First-principles data

Compound  Symmetry  Case  Theory  Theoretical band gap [eV]  measured
ScInAlN3  Cm, monoclinic  -  PBEsol  1.6  -
Ba2TiSnO6  P4/mmm  -  revPBE  1.9  -
BaCaHf2O6  Pm, monoclinic  +2.25% uniaxial strain parallel to [010]  LDA  3.3  -
Ag2TaSbO6  R-3  -  HSE06@PBE  3.4  -
Y2NAs  P3m1, trigonal  -  HSE06@PBE  1.8  -
AuGaCl4  C2/m, monoclinic  at a pressure of 0.5 GPa  PBE+D3(BJ)  1.1  -
PtCoOSe  R3m  +2.25% uniaxial strain along [1-100]  optB88-vdW  0.0  -
Li2HfO3  C2/c, monoclinic  -  HSE06@PBE  6.2  -
ordered Sn0.2Ge0.8Se  Cm, monoclinic  -3% equibiaxial strain in (001), other strain components zero  HSE06  0.0  -
TaW3Ge2Si6  Cm  -  PBEsol  0.0  -
monoclinic HfO2  P2_1/c, monoclinic  (001) plane strained biaxially by -3%  HSE06@PBE  6.1  unstrained HfO2 (monoclinic, P21/c): band gap = 5.7 eV
Ta3Mn3Sn2  P-6m2, hexagonal  -  PBEsol  0.0  -
LiSe2NbO7  Cmcm, orthorhombic  -  LDA  2.4  -
CdF2  P3_121, trigonal  -  TPSS  2.5  CdF2 (Fm-3m): band gap = 8.0 eV (approximate)
In3Ga3WO12  R3, rhombohedral  (0001) plane strained biaxially by +1%  HSE06@PBE  3.3  -
ZrSSe  -  2D slab  HSE06  1.4  -